{"compound": "Pd6ZnBi", "space_group": "P4/mmm", "method": "TASK", "density of states within about 0.4 eV of the Fermi energy [states/eV per atom]": 0.615}
{"compound": "4Hc-TaSe2", "space_group": "P63mc", "system": "Sn substituting for Se (site 1 of 4), 1 in 24", "method": "HSE12", "density of states within about 0.4 eV of the Fermi energy [states/eV per atom]": 0.404}
{"compound": "Mo2Si", "space_group": "I4/mcm", "system": "point defect Nb_Mo, 1 in 16", "method": "DFT-r2SCAN", "density of states within about 0.4 eV of the Fermi energy [states/eV per atom]": 0.690}
{"compound": "Pt2Al3", "space_group": "P-3m1", "system": "point defect Hf_Al (6-fold site), 1 in 18", "method": "MVS", "density of states within about 0.4 eV of the Fermi energy [states/eV per atom]": 0.213}
{"compound": "Ta3Mo13", "space_group": "Amm2", "system": "point defect Hf_Ta (site 1 of 2), 1 in 6", "method": "HSE12s", "density of states within about 0.4 eV of the Fermi energy [states/eV per atom]": 0.415}
{"compound": "Si5C", "space_group": "Cm", "system": "point defect Sb_Si (site 3 of 10), 1 in 30", "method": "DFT-PBEsol", "density of states within about 0.4 eV of the Fermi energy [states/eV per atom]": 0.121}
{"compound": "ZrTaC2", "space_group": "C2/m", "system": "point defect v_Ta^{0}, 32-atom cell", "method": "DFT-r2SCAN", "density of states within about 0.4 eV of the Fermi energy [states/eV per atom]": 0.204}
{"compound": "LiRuO3", "space_group": "C2/m", "system": "point defect Ru_Li^{0}, 30-atom cell", "method": "DFT-r2SCAN", "density of states within about 0.4 eV of the Fermi energy [states/eV per atom]": 0.503}
{"compound": "TaFeCoGa", "space_group": "F-43m", "method": "MS2", "density of states within about 0.4 eV of the Fermi energy [states/eV per atom]": 0.433, "degree of spin polarisation around EF [%]": 94.14, "maximum site-projected spin moment [μB]": 0.804}
{"compound": "CaAgF4", "space_group": "I4/mcm", "method": "MS0", "remark": "doubtful: the average over energy may be far from the value at the Fermi level itself, and can even change the other way", "density of states within about 0.4 eV of the Fermi energy [states/eV per atom]": 0.444}
{"compound": "VMoAs4", "space_group": "Cm", "system": "point defect P_As (next to 3 As, 2 Mo and 1 V), 1 in 24", "method": "DFT-HSE06", "density of states within about 0.4 eV of the Fermi energy [states/eV per atom]": 0.309}
{"compound": "NbRh2Cu", "space_group": "P4/mmm", "method": "GAM", "density of states within about 0.4 eV of the Fermi energy [states/eV per atom]": 0.346}
{"compound": "rock salt CdTe", "method": "DFT-PBEsol", "density of states within about 0.4 eV of the Fermi energy [states/eV per atom]": 0.492}
{"compound": "ordered SrPtSb0.5As1.5", "space_group": "Amm2", "method": "DFT-PBEsol", "density of states within about 0.4 eV of the Fermi energy [states/eV per atom]": 0.334}
{"compound": "CoNi6Ge4", "space_group": "P3m1", "system": "point defect v_Ge^{0} (next to 10 Ni), 33-atom cell", "method": "DFT-r2SCAN", "density of states within about 0.4 eV of the Fermi energy [states/eV per atom]": 0.699}
{"compound": "L10 NiFe", "space_group": "P4/mmm", "system": "W substituting for Fe, 1 in 16", "method": "DFT-PBEsol", "density of states within about 0.4 eV of the Fermi energy [states/eV per atom]": 0.801, "degree of spin polarisation around EF [%]": -25.07, "total magnetization of the cell [μB]": 45.46, "maximum site-projected spin moment [μB]": 2.617}
{"compound": "ordered InTe0.375Se0.25S0.375", "space_group": "Cm", "system": "point defect v_Te^{0} (site 1 of 3), 48-atom cell", "method": "DFT-HSE06", "density of states within about 0.4 eV of the Fermi energy [states/eV per atom]": 0.251}
{"compound": "L12 TiIr3", "space_group": "Pm-3m", "system": "point defect W_Ir, 16.7% W", "method": "DFT-PBEsol", "density of states within about 0.4 eV of the Fermi energy [states/eV per atom]": 0.828}
{"compound": "HfTaNbC3", "space_group": "P4mm", "system": "point defect Ti_Ta (site 2 of 2), 1 in 8", "method": "r2SCAN+D3(BJ)+SOC", "density of states within about 0.4 eV of the Fermi energy [states/eV per atom]": 0.285}
{"compound": "Rh2InP", "space_group": "Pmmn", "system": "point defect v_Rh^{0}, 32-atom cell", "method": "DFT-PBEsol", "density of states within about 0.4 eV of the Fermi energy [states/eV per atom]": 0.349}
{"compound": "Mg2LaCo9", "space_group": "R-3m", "method": "AM05", "density of states within about 0.4 eV of the Fermi energy [states/eV per atom]": 1.269, "degree of spin polarisation around EF [%]": -63.39, "maximum site-projected spin moment [μB]": 1.436}
{"compound": "Sc2HfZr2Co2", "space_group": "P1", "method": "DFT-PBEsol", "density of states within about 0.4 eV of the Fermi energy [states/eV per atom]": 1.130, "excess enthalpy over a mechanical mixture of C2/m Sc2Zr3Co2 and C2/m Sc2Hf3Co2 [meV/atom]": 0.983}
{"compound": "HfCoIn5", "space_group": "P4/mmm", "system": "point defect Al_In (12-fold site), 1 in 20", "method": "r2SCAN+rVV10+SOC", "density of states within about 0.4 eV of the Fermi energy [states/eV per atom]": 0.429}
{"compound": "Pt4Cu3", "space_group": "I4/mmm", "system": "Ga substituting for Pt (site 1 of 2), 1 in 20", "method": "DFT-HSE06", "density of states within about 0.4 eV of the Fermi energy [states/eV per atom]": 0.482}
{"compound": "YMnRuC2", "space_group": "I-4m2", "system": "Mo substituting for Ru, 1 in 5", "method": "DFT-HSE06", "remark": "doubtful: it relaxed to a cell whose proportions differ from the given one's by over 8%", "density of states within about 0.4 eV of the Fermi energy [states/eV per atom]": 0.228, "degree of spin polarisation around EF [%]": -7.08, "total magnetization of the cell [μB]": 12.88, "maximum site-projected spin moment [μB]": 3.081}
{"compound": "Mn6B2Si", "space_group": "Immm", "system": "Ni substituting for Mn (3-fold site), 1 in 24", "method": "HSEsol", "density of states within about 0.4 eV of the Fermi energy [states/eV per atom]": 0.292, "degree of spin polarisation around EF [%]": -10.54, "maximum site-projected spin moment [μB]": 2.954}
{"compound": "ordered Hf0.5Zr0.5SeTe", "space_group": "P-3m1", "method": "optB88-vdW", "density of states within about 0.4 eV of the Fermi energy [states/eV per atom]": 0.223}
{"compound": "Cu3Au-type TaIr3", "system": "point defect In_Ir, 1 in 24", "method": "WC", "density of states within about 0.4 eV of the Fermi energy [states/eV per atom]": 0.393}
{"compound": "Sr5PtAg2", "space_group": "P-1", "system": "point defect Pd_Pt, 1 in 4", "method": "r2SCAN+rVV10", "density of states within about 0.4 eV of the Fermi energy [states/eV per atom]": 0.575}
{"compound": "TiFeCo4", "space_group": "F-43m", "system": "point defect Ni_Co, 1 in 16", "method": "DFT-PBEsol", "remark": "doubtful", "density of states within about 0.4 eV of the Fermi energy [states/eV per atom]": 1.201, "degree of spin polarisation around EF [%]": -56.03, "total magnetization of the cell [μB]": 28.22, "maximum site-projected spin moment [μB]": 2.770}
{"compound": "Heusler Co2MnGa", "system": "point defect Sb_Ga, 1 in 8", "method": "DFT-r2SCAN", "density of states within about 0.4 eV of the Fermi energy [states/eV per atom]": 0.712, "degree of spin polarisation around EF [%]": 8.89, "total magnetization of the cell [μB]": 36.69, "maximum site-projected spin moment [μB]": 3.134}
{"compound": "Nb3Au2", "space_group": "I4/mmm", "method": "rev-vdW-DF2", "density of states within about 0.4 eV of the Fermi energy [states/eV per atom]": 0.653}